{"formula": "Cl6Cs2NaSb double perovskite", "xc": "HSE06+D3", "formation enthalpy [eV per atom]": -1.79}